According to r2SCAN, with a core hole, CrAl3 (space group I4/mmm) has an average Al 2p3/2 core-electron binding energy (CEBE) in the core-hole approach of 72.30 eV and a maximum Al 2p3/2 BE difference between sites of 0.13 eV.

According to r2SCAN, with a core hole, MnAl₄ (space group I4/m) has an average Al 2p3/2 core-electron binding energy (CEBE) in the core-hole approach of 72.45 eV and a maximum Al 2p3/2 BE difference between sites of 0.00 eV.